wz-AlN:Zn,Zr with 16.7% Zn and 16.7% Zr as percentages of all cation sites, (0001) epitaxial film, +2% biaxial strain, alloy modeled by one Al32Zn8Zr8N48 SQS by r2SCAN+rVV10 => mean bond length of N 1.954 Å